Simulation summary

Q: What does LC-ωPBE-D3(BJ)/SMD//B3LYP-D4 give for the oxidation of the Ge–H bond in the germanium cluster model GeH(GeH3)2-H by HO2⁻ in water (one-step oxidation, [etchant] = 1 M, 6 extra explicit H2O) (remark: this method missed its lab check; the change with temperature is unreliable; ωB97M-V's barriers for Ge and SiGe are far above those from measured etch rates)?
A: The log10 of the Eyring rate per bond in s⁻¹ (80 °C, 1 mol/L of etchant) is -11.4.

Q: What does r2SCAN+rVV10 give for layered hexagonal (held flat) GaN with Li on 8.33% of the cation sites and Nb on 8.33% of the cation sites (stress-free, one quasi-random Ga40Li4Nb4N48 cell)?
A: The mean Bader charge of Ga is 1.69 e, the mean Bader charge of Li is 0.88 e, the mean Bader charge of Nb is 2.41 e and the mean Bader charge of N is -1.68 e.

Task: estimate the r2SCAN result for lithium metaniobate (LiNbO3) [#161] (LiNbO3-type structure, in hydrostatic tension) (remark: not checked against measurements; in r2SCAN an instability sets in before the peak).
Answer: ideal hydrostatic tensile strength (first peak of the true stress) 9.43 GPa, engineering mean linear strain at the peak stress 6 % and ratio of the ideal strength to the triaxial modulus 3B 0.026

Q: What does r2SCAN give for N migration by the interstitial mechanism in Ru [P63/mmc] (remark: this method missed its lab check on diffusivities)?
A: The migration barrier for diffusion in three dimensions (without zero-point energy) is 1.21 eV and the migration barrier for diffusion in three dimensions (with zero-point energy) is 1.21 eV.

Q: What does PBE0-D3(BJ)//ωB97X-D3(BJ) give for gaseous IrOCl2 (name: dichlorooxoiridium) (remark: not checked against measurements; includes a large, rough spin-orbit shift)?
A: The vertical electron affinity is 2.46 eV.

Q: What does r2SCAN+rVV10 give for atomic F adsorbed on 4H-SiC(0001), with one H on each top Si atom (1.02 adsorbates per nm²) (remark: at best metastable, as a reacted form is lower in r2SCAN+rVV10; a bond of the surface opens)?
A: The deformation energy of the surface is 3.26 eV, the interaction energy of the deformed adsorbate and surface is -5.38 eV, the nonlocal dispersion term of the adsorption energy is -0.07 eV, the zero-point energy change on adsorption is 0.07 eV and the highest harmonic wavenumber of the adsorbate is 782 cm-1.

Q: What does CCSD(T)//ωB97X-D3(BJ) give for the gas-phase dissociative ionization e⁻ + ScH(vinyl)2 → Sc(vinyl)2 + H⁺ + 2 e⁻ (remark: not checked against measurements)?
A: The thermochemical threshold energy at 0 K is 16.91 eV.

Q: What does PBE0-D3(BJ)//ωB97X-D3(BJ) give for the gas-phase DEA reaction e⁻ + SiBr → Si + Br⁻ (remark: not checked against measurements)?
A: The thermochemical threshold energy at 0 K is 0.54 eV.

Q: What does r2SCAN give for wurtzite AlN with 16.7% Mg and 16.7% Zr on the cation sublattice (fully relaxed, single Al32Mg8Zr8N48 SQS) (remark: not checked against measurements)?
A: The lattice constant a is 3.247 Å and the lattice constant c is 5.052 Å.

Task: estimate the binary-encounter-Bethe (BEB) theory on Hartree-Fock orbitals with an ωB97M-V threshold result for gaseous CFClI2 (name: chlorofluorodiiodomethane) (remark: not checked against measurements).
Answer: total electron-impact ionization cross section at 70 eV 14.9 Å², total electron-impact ionization cross section at 100 eV 14.2 Å², total electron-impact ionization cross section at 200 eV 10.9 Å², total electron-impact ionization cross section at 500 eV 6.25 Å² and total electron-impact ionization cross section at 1000 eV 3.75 Å²

Q: What does HSE06 on r2SCAN geometries give for one excess Na atom in methyl-terminated silicate glass (SiCOH) having 2 methyl groups per 3 Si atoms (defect charge +1, EF at mid-gap, mean over cells (lowest-energy site in each)) (remark: not checked against measurements; the glass is a bond-switching model)?
A: The solution energy (against a free Na atom) is -2.54 eV.

Task: estimate the PBEsol + Boltzmann transport with a constant mean free path result for Na2Ca2Ta3O10 [I4/mmm] (r2SCAN structure) (remark: the same calculation in r2SCAN missed its lab check; the mean Hall coefficient's sign depends on the scattering that is assumed; may not be converged; so anisotropic that a polycrystal's value can lie far from the mean; numerically unsure, as it hardly conducts in one direction).
Answer: apparent carrier density from the size of the mean Hall coefficient at 295 K 0.214 ×10²² cm⁻³

Q: What does HSE06 ΔSCF on r2SCAN geometries give for the complex formed by a substitutional Li impurity at the Zn site and a substitutional Mg impurity at the Zn site (LiZn–MgZn) in indium gallium zinc oxide (InGaZnO4) [#10] (Ga and Zn ordered in rows, charge -1, atom: O with 2 Ga at 1.87 Å, 1 Li at 2.03 Å and 1 Mg at 2.15 Å, 2.0 Å from the defect) (remark: such values missed their lab check)?
A: The core-level O 1s binding-energy shift (relative to the same site in the perfect crystal) is -0.64 eV and the core-level O 1s binding-energy shift (relative to the mean over O's sites in the perfect crystal) is -0.37 eV.

Q: What does LDA give for Ruddlesden-Popper Sr4Ti3O10 ((001) film at +1% biaxial strain, space group Cmce, the ideal Ruddlesden-Popper cell's axes a ≤ b, single domain at 0 K and fixed strain) (remark: the same calculation in r2SCAN+rVV10 missed its lab check; functionals disagree on whether it's polar; one mode may be slightly unstable)?
A: The lowest principal static permittivity is 32.6, the middle principal static permittivity is 740 and the lower bound on the highest principal static permittivity is 6000.

Task: estimate the ωB97M-V//ωB97X-D3(BJ) result for the gas-phase dissociation GaFCl2⁺ → GaCl2⁺ + F (remark: not checked against measurements).
Answer: dissociation energy at 0 K 1.56 eV

Task: estimate the CCSD(T)//ωB97X-D3(BJ) result for gaseous TiS (name: titanium monosulfide) (remark: not checked against measurements).
Answer: adiabatic ionization energy 6.99 eV, adiabatic electron affinity 1.50 eV and anion vertical detachment energy 1.53 eV

Task: estimate the PBEsol result for the non-close-packed step running along [1-100] on the (0001) surface of cobalt metal (Co) [#194] (unreconstructed monatomic steps, vicinal (11-28) surface, terrace width 4.9 Å, averaged over the two alternating steps and over Co atoms with coordination number 11 (cutoff 2.92 Å)).
Answer: outward displacement from the bulk site (normal to the vicinal surface) 0.06 Å, mean change in its bond lengths from the bulk -0.2 %, centre of its occupied d states (relative to the Fermi level) -2.22 eV and atomic magnetic moment 1.63 μB

Task: estimate the harmonic transition-state theory on r2SCAN+rVV10//rev-vdW-DF2 result for the reaction Al(N(CH3)2)(C2H5)* → Al(N(CH3)2)* + C2H5* on Al/Sc-terminated Al3Sc(111) (remark: the same calculation in rev-vdW-DF2 missed its lab check on barriers).
Answer: log10 of the forward rate constant in s⁻¹ (200 °C) -0.5, log10 of the forward rate constant in s⁻¹ (300 °C) 1.9, log10 of the forward rate constant in s⁻¹ (400 °C) 3.6 and log10 of the backward rate constant in s⁻¹ (300 °C, per site at unit coverages) 5.1

Task: estimate the PBE0-D3(BJ) on r2SCAN+rVV10 geometries result for the reaction Hf-O + H2 → Hf-H + H-O of one molecule with one Hf-O bond in amorphous HfO2 (at the bond with the lowest transition state found) (remark: barely checked against measurements; a learned potential made the glass; probably about 0.2 eV too low, to judge by coupled cluster on molecules; the search is unsure in glasses with a metal; the attacked bond doesn't fully break; a higher saddle may lie on the way).
Answer: activation barrier (from the molecule's lowest state beside the bond) 0.64 eV

Q: What does optB88-vdW//rev-vdW-DF2 give for the reaction IrO(hfac)* → IrO* + hfac* on Ir(111) (hfac: hexafluoroacetylacetonate) (remark: the same calculation in rev-vdW-DF2 missed its lab check)?
A: The activation barrier from the adsorbed reactant is 0.44 eV.

Task: estimate the r2SCAN+rVV10 with PBEsol's Born charges and ε∞ result for TiO2 crystallized in the anatase phase ((001) film, -0.5% epitaxial strain, I41/amd phase, ideal anatase axes, a ≤ b, monodomain, at constant strain and T = 0 K) (remark: this method missed its lab check).
Answer: mean static permittivity 43.9, static permittivity normal to the film 27.8, static permittivity along a 51.9, static permittivity along b 51.9 and static permittivity along c 27.8

Q: What does LAK + Landauer transport give for the bcc Mo(001) / Al-terminated CsCl-type NiAl(001) junction (listed from the bottom up, matched at 4:5 surface cells, strained by up to 0.8%, each crystal's close-packed rows turned from the last one's by 27°) (remark: the same calculation in r2SCAN missed its lab check on sharp joins of pure metals; an idealized interface)?
A: The specific resistance is 2.02 fΩ m², the mean electron reflection probability (incident from the lower Mo) is 71.3 %, the mean electron reflection probability (incident from the upper NiAl) is 65.8 % and the Landauer conductance per area is 0.3395 ×10¹⁵ S/m².

Q: What does r2SCAN with HSE06 band edges give for Ag on Si's site in zinc-blende GeSi [F-43m] (remark: such peaks were too low in GaN)?
A: The emission peak if radiative (hole capture at charge -1) is 0.56 eV.

Task: estimate the r2SCAN ΔSCF result for a Ga atom (with a share of the trapped electrons; neighbours O at 1.88, 1.91 and 2.00 Å; nearest metal Zn at 2.38 Å; 1.34 Å from the defect) at an O vacancy holding one H (charge -1; as H on metal; the missing O was bonded to 2 Ga and 2 Zn; nearest metals Ga at 1.3 Å, Zn at 1.8 Å, Zn at 2.1 Å, Zn at 3.2 Å and Zn at 3.4 Å) in amorphous oxide of Ga and Zn in the atomic ratio 1:1 (remark: not checked against measurements; a learned potential made the glass; metals trap two of the electrons, and in HSE06 such forms are almost never as stable as charge +1; without the cell's charged background, about 0.2 eV higher per unit of positive charge).
Answer: core-level Ga 2p binding-energy shift (relative to its element's mean in the defect-free film) -0.95 eV